First-principles data

DFT-r2SCAN predicts that the (01-13) surface of CoTiN2 (P3m1) has a surface energy of 1.52 J m⁻². DFT-r2SCAN predicts that the (110) triclinic Ca2O6ReTi surface (P-1, No. 2) has an ionization energy of 2.79 eV. r2SCAN+rVV10 predicts that hexagonal PtTe (#194) has a net magnetization of 0.00 μ_B/atom. r2SCAN+U gives NaMnOF2 (Cmcm) a ΔH<sub>f</sub> of -2.58 eV/atom. r2SCAN+rVV10 predicts that Hf2SnO5 (P21/c) has a calculated density of 8.53 g/cm3, a decomposition energy ΔE<sub>d</sub> (compound minus competing phases) of 36 meV atom⁻¹ and a cohesive energy (E<sub>coh</sub>) of 7.11 eV/atom. DFT-r2SCAN gives monoclinic Pd<sub>5</sub>C<sub>3</sub>Bi (#15) a calculated density of 9.00 g/cm3, a decomposition energy ΔE<sub>d</sub> (compound minus competing phases) of 88 meV atom⁻¹, a cohesive energy (E<sub>coh</sub>) of 5.11 eV/atom and a density of states at the Fermi level of 0.61 per eV per atom. DFT-PBEsol gives trigonal Zr<sub>2</sub>Nb<sub>3</sub>Fe<sub>7</sub> (#164) a ΔH<sub>f</sub> of -0.17 eV/atom. Measurements on Ti2AlC (P63/mmc) find a density of 4.1 g/cm³ (211 MAX phase). DFT-r2SCAN predicts that H-phase Ti<sub>2</sub>AlC has a calculated density of 4.04 g/cm3, a decomposition energy ΔE<sub>d</sub> (compound minus competing phases) of -13 meV atom⁻¹, a cohesive energy (E<sub>coh</sub>) of 5.93 eV/atom and a density of states at the Fermi level of 0.31 per eV per atom. DFT-r2SCAN gives AlV14N15 (R-3m) a net magnetization of 0.00 μ_B/atom. DFT-r2SCAN predicts that monoclinic AlBN<sub>2</sub> (#4) has a volume of 9.3 Å³ per atom. DFT-PBEsol gives cubic MoPd<sub>15</sub>Be<sub>16</sub> (#225) a volume of 11.0 Å³ per atom. As measured, BN (P63/mmc) has a Young's modulus of 84.83 GPa (α, ceramic, 298 K, hot-pressed, parallel to pressing direction). As measured, BN (cubic, F-43m) has a shear modulus of 405 GPa (polycrystal, 298 K). r2SCAN+rVV10 gives h-BN (P63/mmc) a shear modulus G of 100 GPa and an E-modulus of 245 GPa. Experimentally, TeO2 (P41212) has a cohesive energy of 3.57 eV per atom (heats of formation). diffusion Monte Carlo on cohesion (with LDA's fixed nodes) gives alpha-tellurium dioxide (#92) a cohesive energy E<sub>coh</sub> from diffusion quantum Monte Carlo of 3.51 eV/atom. DFT-r2SCAN gives cubic Rh<sub>4</sub>Zn<sub>3</sub>Ge (#229) a shear modulus G of 92 GPa and an E-modulus of 240 GPa. DFT-PBEsol predicts that tetragonal ScTi<sub>14</sub>FeC<sub>15</sub>H (#119) has a net magnetization of 0.04 μ_B/atom. DFT-r2SCAN gives orthorhombic NbSi (#62) (spin-restricted) a calculated density of 6.54 g/cm3, a cohesive energy (E<sub>coh</sub>) of 6.14 eV/atom and a density of states at the Fermi level of 0.538 per eV per atom.